Crystal; Symmetry; Functional; Remark; Result
MgLaY; I4mm, #107; DFT (PBEsol); -; mean atomic volume 29.6 A^3/atom
MgZn3Hg2O6; Pm, #6; r2SCAN+D3(BJ)-ATM; doubtful; mh* (harmonic average over directions) 1.134 m₀
IrAl3; P-3m1, #164; DFT (PBEsol); doubtful; average Fermi velocity 5.588 10⁵ m/s
Ga4SiGeTe2; I-4; PET-OMat-S (machine-learned potential); -; "polycrystalline shear modulus in the Voigt-Reuss-Hill approximation 27.49 GPa; Hill-averaged Young's modulus 68.29 GPa; frequency of the highest optical mode at Γ in the computed cell 365.6 cm⁻¹; Ga2SiTe–Ga2GeTe mixing energy (I-42d endmembers as reference) 1.112 meV per atom; ν_VRH 0.242; polycrystalline longitudinal sound velocity 4.085 km/s"